Computed values

At the r2SCAN meta-GGA level, ordered Sn₀.₄Si₀.₆ in Imm2, orthorhombic (at 6 GPa) (remark: without LO-TO splitting) shows a highest phonon wavenumber at q = 0 (without LO–TO splitting) of 484 cm^-1.
According to r2SCAN meta-GGA, CaZn₂P in Cm, monoclinic (remark: doubtful; without LO-TO splitting) has a highest phonon wavenumber at q = 0 (without LO–TO splitting) of 301 cm^-1.
At the SevenNet-l3i5 (machine-learned potential) level, ordered Cs₀.₅Rb₁.₅CoO₂ in Amm2, orthorhombic (remark: without LO-TO splitting) shows a highest phonon wavenumber at q = 0 (without LO–TO splitting) of 833 cm^-1.
At the EAM (force field) level, Co₂AgAl in P3m1, trigonal (remark: without LO-TO splitting) shows a highest phonon wavenumber at q = 0 (without LO–TO splitting) of 294 cm^-1.
According to HSE06 hybrid DFT, Cu₄Bi in I4/m, tetragonal (remark: without LO-TO splitting) has a highest phonon wavenumber at q = 0 (without LO–TO splitting) of 171 cm^-1.
According to r²SCAN+D3(BJ)-ATM, LaHfNbO₆ in P-31c, trigonal (+1% biaxial strain parallel to (0001)) (remark: without LO-TO splitting) has a highest phonon wavenumber at q = 0 (without LO–TO splitting) of 715 cm^-1.
At the r²SCAN+D3(BJ) level, VReS₃Se in P3m1, trigonal (at the lattice parameters of WReS₃Se) (remark: doubtful: the cells may be in different spin or electronic states, so their differences needn't come from the stated change; without LO-TO splitting) shows a highest phonon wavenumber at q = 0 (without LO–TO splitting) of 456 cm^-1.
At the r2SCAN meta-GGA level, NaMnCl₃ in R-3, rhombohedral (+1.5% biaxial strain parallel to (11-20)) (remark: without LO-TO splitting) shows a highest phonon wavenumber at q = 0 (without LO–TO splitting) of 240 cm^-1.
According to B3PW91, BaSiO₃ in Pm-3m, cubic (at the lattice parameters of SrSiO₃) (remark: without LO-TO splitting) has a highest phonon wavenumber at q = 0 (without LO–TO splitting) of 622 cm^-1.
According to r²SCAN+D3(BJ)-ATM, Rb₂KTeH in P4/mmm, tetragonal (+1% strain applied along the [100] axis) (remark: without LO-TO splitting) has a highest phonon wavenumber at q = 0 (without LO–TO splitting) of 726 cm^-1.
According to r2SCAN meta-GGA, Ti₂PtPdGa₂ in P-6m2, hexagonal (at 12 GPa) (remark: without LO-TO splitting) has a highest phonon wavenumber at q = 0 (without LO–TO splitting) of 332 cm^-1.
At the HISS level, NaIrS2 in P-3m1 (remark: without LO-TO splitting) shows a highest phonon wavenumber at q = 0 (without LO–TO splitting) of 358 cm^-1.